{"formula": "clean (110) facet of NiAl", "case": "ordered monolayer of the carboxylic acid C13H26O2 (R-COOH → RCOO* + ½ H2, R = dodecyl), 4.33 molecules/nm², 1 per cell", "xc": "rev-vdW-DF2", "n(gauche) for the tail bonds [per cell]": 0, "⟨N_bonds⟩ (molecule–surface) [per molecule]": 2, "mean bond length between adsorbate O and surface Al [Å]": 1.90}